When the (100) surface plane of ordered In0.5Ga0.25Al0.25Te (I-42m, #121) (thickness t = 16.6 Å) is calculated with r2SCAN (remark: doubtful: the cells may differ in a second way, such as a distortion that only some of them made, so their differences needn't come from the stated change), the E_vac − E_CBM is 4.74 eV.
When the (11-20) surface plane of ordered In0.5Ga1.5NAs (P3m1, #156) (thickness t = 7.2 Å) is calculated with TM, the E_vac − E_CBM is 4.28 eV.
When the (010) surface plane of CoPS (P2_1/c, #14) (thickness t = 13.4 Å) is calculated with HSE06, the E_vac − E_CBM is 4.39 eV.
When the (11-20) surface plane of BiZnFr (P-6m2, #187) (thickness t = 7.0 Å) is calculated with optPBE-vdW, the E_vac − E_CBM is 3.07 eV.
When the (110) surface plane of PdKCsH2 (I4mm, #107) (thickness t = 12.0 Å) is calculated with PBEsol, the E_vac − E_CBM is 1.67 eV.
When the (100) surface plane of ordered GaP0.2As0.8 (I-4m2, #119) (thickness t = 6.0 Å) is calculated with PBEsol, the E_vac − E_CBM is 4.92 eV.
When the (100) surface of tetragonal Na3SbS4 (P-421c) (10.6 Å film) is calculated with LDA, the E_vac − E_CBM is 4.16 eV.
We ran WC on the (100) surface plane of Lu2Te3 (Fddd, #70) (thickness t = 8.4 Å) and found that its E_vac − E_CBM is 3.92 eV.